{"formula": "TiNbMo2O6", "sg": "R3, rhombohedral", "xc": "PBEsol", "density of states within about 0.2 eV of the Fermi energy [states/eV per atom]": 0.677, "spin polarization around the Fermi energy [%]": -15.46, "max. atomic spin moment m_s [μB]": 0.438}
{"formula": "Ti2Ru", "sg": "P-3m1, trigonal", "xc": "r²SCAN", "formation energy [eV/atom]": -0.54}